Q: What does PBEsol give for ZnMg4S3Se2 (space group R3m, No. 160) (+1% biaxial strain in (0001), no Poisson relaxation)?
A: The computed band gap is 2.06 eV.

Task: estimate the HSE06 result for ZnNb5 (space group P-62m, No. 189).
Answer: computed band gap 0.00 eV

Q: What does r²SCAN0 give for BaCa4O5 (space group C2/m)?
A: The computed band gap is 5.68 eV.

Experimentally, GaAs0.5Sb0.5 (alloy, F-43m) at ambient pressure has a band gap of 0.81 eV.
Task: estimate the WC result for Ga2AsSb (space group P3m1, No. 156) (P = 2 GPa).
Answer: computed band gap 0.00 eV

Task: estimate the r²SCAN+D3(BJ) result for scandium dioxide (space group P-1, No. 2) (ε_[001] = +3%, uniaxial).
Answer: computed band gap 0.00 eV

In the lab, unstrained HgTe (zincblende, F-43m) shows a band gap of 0.0 eV (298 K, zero-gap, direct).
Task: estimate the PBEsol result for mercury telluride (space group P42/mnm, No. 136) (+1% (001) biaxial strain).
Answer: computed band gap 0.00 eV

Q: What does LDA give for V2YLaO8 (space group I-4, No. 82)?
A: The computed band gap is 2.74 eV.

Q: What does PBEsol give for Cu2Ti3 (space group I4/mmm, No. 139) (P = 2 GPa)?
A: The computed band gap is 0.00 eV.

Task: estimate the HSE06 result for FeMnHfP2 (space group F222, No. 22).
Answer: computed band gap 0.00 eV

Task: estimate the HSE06 result for InTi3N2 (space group P63/mmc, No. 194).
Answer: computed band gap 0.00 eV

Q: What does PBEsol+DMFT give for WMo2 (space group Fd-3m)?
A: The computed band gap is 0.00 eV.

Task: estimate the PBEsol result for GeSi5 (space group I-4m2, No. 119) (ε_[001] = -2.4%, uniaxial) (remark: doubtful: the gap is so narrow that the bands may be crossed or inverted).
Answer: computed band gap 0.12 eV